First-principles data

WC gives the (010) surface plane of LaZrNbN3 (P21/m) (9.9 Å film) (remark: doubtful: it includes the strain energy of another functional's geometry) a surface energy of 2.17 J/m².
AM05 gives CrB-type NbB (Cmcm) a calculated band gap of 0.00 eV. Measurements on it find a band gap of 0 eV (B_f, a metal, no gap).
HISS predicts that a film with its surfaces parallel to the (100) planes of BaAl2S4 (about 8 Å thick (on the ordered crystal's own axes), with Se for the outermost S) has a calculated band gap of 4.60 eV.
GGA-PBEsol gives a film with its surfaces parallel to the (110) planes of Fe5WSi4 (about 8 Å thick (on the ordered crystal's own axes), with Co for the outermost Fe) a mean distance to the nearest neighbour of 2.319 Å, a height between the outermost atoms of 6.020 Å and a distance from a replaced site to the nearest atom of the rest of the film of 2.209 Å.
HSEsol gives a (11-20) film of Ca2LaAg2Ge2 (about 11 Å thick (on the ordered crystal's own axes), with Au for the outermost Ag) a calculated band gap of 0.00 eV.
N12-SX gives the (010) surface plane of InAlTe3 (Cc) (19.3 Å film) a calculated smallest direct gap of 1.882 eV.
MEAM (force field) predicts that the (100) surface plane of Ti3Pd7 (C2/m) (13.7 Å film) has a surface energy of 2.56 J/m².
GGA-PBEsol predicts that Ti2VMo2 (R-3m) has a bulk modulus of 184 GPa.
BLYP gives the (10-10) surface of CaLa2Te3 (P-3m1) (15.5 Å film) (remark: doubtful: it includes the strain energy of another functional's geometry) a surface energy of 0.69 J/m².
r²SCAN predicts that ZrNi3Si2 (P6/mmm) has a density of states within about 0.4 eV of the Fermi level of 0.504 states/eV per atom, a spin polarisation near the Fermi level of -7.46 % and a largest spin moment on one atom of 0.411 μB.
SG4 predicts that a film with its surfaces parallel to the (010) planes of MgPdF4 (about 13 Å thick ({110} on the underlying tetragonal axes)) has a work function of 6.13 eV.
GGA-PBEsol predicts that a neutral Ti vacancy defect in HfTiAsP (P63mc) (32-atom cell, from the pure elements) has a defect formation energy of 3.48 eV.
MACE-MPA-0 (machine-learned potential) gives PtSi2 (Fm-3m) a longitudinal speed of sound in a polycrystal of 4.617 km/s, a transverse speed of sound in a polycrystal of 1.792 km/s and an elastic Debye temperature of 238.0 K.
SCAN+rVV10 gives V2CrCo (P4/mmm) a net moment of 0.28 μB per atom.
GGA-PBEsol gives the (010) surface plane of Li2ZrO3 (Cmmm) (14.2 Å film) an ionization potential of 5.95 eV.
GGA-PBEsol predicts that a neutral Cr vacancy in RbCrC2O6 (R-3) (40-atom cell) has a net spin moment of the cell of 6 μB and a largest spin moment on one atom of 1.873 μB.
HSE predicts that the (110) surface plane of MgSnN2 (I-42d) (8.5 Å film) has a mean distance to the nearest neighbour of 2.022 Å, a distance between the film's outermost nuclei of 6.943 Å and a shortest distance between two atoms of 1.935 Å.
HSE predicts that a neutral Bi vacancy in Sr2HgPBi (P21/m) (30-atom cell) has a calculated gap between filled and empty levels of 0.000 eV.
GGA-PBEsol gives a film with its surfaces parallel to the (001) planes of Nb2VC2 (about 11 Å thick (on the ordered crystal's own axes)) a density of states within about 0.2 eV of the Fermi level of 0.672 states/eV per atom.
rVV10 gives Ni on the Se site (site 1 of 3) in HfSe3 (P21/m) (1 in 24) a density of states within about 0.4 eV of the Fermi level of 0.234 states/eV per atom.
optPBE-vdW gives the (100) surface plane of WCo2Ni (I-4m2) (7.1 Å film) (remark: doubtful: it includes the strain energy of another functional's geometry) a surface energy of 2.99 J/m².
optB88-vdW predicts that the (010) surface plane of TiV4Cr (C2/m) (10.4 Å film) has a density of states within about 0.2 eV of the Fermi level of 1.423 states/eV per atom.
optPBE-vdW gives the (0001) surface plane of Ca2IrZn6 (P-3m1) (17.9 Å film) a work function of 4.22 eV.
HSE gives the (110) surface plane of ScRuNiZn (F-43m) (6.4 Å film) (remark: doubtful: it includes the strain energy of another functional's geometry) a surface energy of 1.77 J/m².